ZnInNO (space group Pmc21) / SCAN / calculated E_g^dir 0.424 eV
Hf₆PtAl₂ (space group P6̄2m), -3% biaxial strain in the (11-20) plane, other dimensions held / GGA-PBEsol (remark: without LO-TO splitting) / maximum zone-center phonon frequency (no LO-TO splitting) 348 cm⁻¹
ZrCu₂Si₂ (space group I4/mmm) / GGA-PBEsol / volume 14.0 Å³ per atom
Ni₂AuIn₂ (space group P3m1) / r²SCAN / electrical resistivity at 300 K 10.4 μΩ cm
Al2NP (space group R3m), at 7.5 GPa / r2SCAN0 / calculated E_g^dir 1.293 eV
NbOClBr₂ (space group C2), -2.4% uniaxial strain along [100] / r2SCAN+D3(BJ) / calculated band-gap energy 2.33 eV
Sr2Mo4SiGe3C2 (space group I4mm) / r2SCAN+SOC / volume 17.1 Å³ per atom
Mg10GdY (space group C2/m) / MACE-MPA-0 (machine-learned potential) / volume 24.8 Å³ per atom
Ag2CuSiTe4 (space group I-42m), +1% uniaxial strain along [001] / GGA-PBEsol (remark: without LO-TO splitting) / maximum zone-center phonon frequency (no LO-TO splitting) 319 cm⁻¹
SnSi5C6 (space group P3m1) / GGA-PBEsol / harmonic mean of the directional hole effective masses 0.612 m0 / G_VRH 156.3 GPa / polycrystalline Young's modulus (Hill) 372.6 GPa / elastic stiffness c11 429.6 GPa / elastic stiffness c12 105.3 GPa
TaNbVW (space group F4̄3m) / HSE / ΔH_f 0.02 eV per atom
Na₄LiI₅ (space group Immm) / HSE / ΔH_f -1.45 eV per atom